DFT-r2SCAN predicts that an O atom (bonded to 1 In, 1 Ga and 2 Zn; 3.37 Å from the defect) at an O vacancy (charge 0; the missing O was bonded to 1 In, 1 Ga and 2 Zn; nearest metals Zn at 1.7 Å, Ga at 1.8 Å, Zn at 2.3 Å, In at 2.4 Å and Zn at 2.9 Å) in amorphous InGaZnO4 (cooled at 3 K/ps) (remark: not checked against measurements; a learned potential made the glass; with the core hole its sign may differ) has an initial-state O 1s core-level binding energy shift relative to the O average in the defect-free film of 0.46 eV and a defect-induced initial-state shift in the O 1s binding energy of the same atom of -0.01 eV.